crystal & case & functional & shortest Ru–O(hydroxo) bond distance [Å] & maximum Ru–OH bond distance [Å] & Ru–O$_{w}$ bond distance [Å] \\
\hline
aqueous [Ru(OH)5(H2O)]⁻ & octahedral, triplet & B3LYP-D4/C-PCM with no outer waters & 1.947 & 1.995 & 2.201 \\